| Crystal | Space group | System | Method | Remark | Result |
|---|---|---|---|---|---|
| OH-terminated amorphous HfO₂ (6.7 OH nm⁻²) | - | surface Hf atom (bonded to 6 O, and to S of the adsorbate; 3.3 Å below the adsorbate-free surface's top heavy atom) beside intact adsorbed PhSH, coverage 0.84 per nm² | r2SCAN ΔSCF on r2SCAN+rVV10 geometries | its lab check passed, but had no case like this; one small patch, and a learned potential made the glass; its calibration, in a metal, may not carry over; less sure for a transition metal in a compound | Hf 4f7/2 BE (vs. E_vac of the adsorbate-free surface, one-point calibration to experiment) 20.77 eV |
| Ge | Fd-3m | (111) ISF, with 10×10²⁰ free holes per cm³ | HSE06 on r2SCAN geometries | not checked against measurements | fault energy per unit area 61.7 mJ/m² |
| RuCl₂(CO)⁻ formation through loss of neutral CO in DEA to gaseous RuCl₂(CO)₂ | - | - | PBE0-D3(BJ)//ωB97X-D3(BJ) | not checked against measurements | thermochemical threshold at 0 K -1.38 eV |
| tetragonal (P4mm) BaTiO₃(001) sandwiched between short-circuited Ag(001) electrodes | - | 16 cation planes thick, ending in TiO2 below and BaO above, fcc Ag strained to fit the film, abrupt single-domain model, polarized toward the top interface, reached by spontaneous reversal from the opposite polarity, planes counted from the interface that the polarization points away from | r2SCAN+rVV10 | not checked against measurements | local density of states at the Fermi energy in cation plane 1 0.070 per eV per cation; local density of states at the Fermi energy in cation plane 2 0.0020 per eV per cation; local density of states at the Fermi energy in cation plane 3 0.040 per eV per cation; local density of states at the Fermi energy in cation plane 4 0.00061 per eV per cation; local density of states at the Fermi energy in cation plane 5 0.057 per eV per cation; local density of states at the Fermi energy in cation plane 6 0.00075 per eV per cation |